At the r2SCAN level, Sc2In4O9 (space group P-3c1) shows a magnetic moment of 0.00 μB per atom.